## gas-phase reaction AlMe2(CF3) → AlMe2 + CF3
ωB97M(2)//PBE0-D3(BJ) results
remark: not checked against measurements
bond-breaking enthalpy at 298 K: 350.3 kJ/mol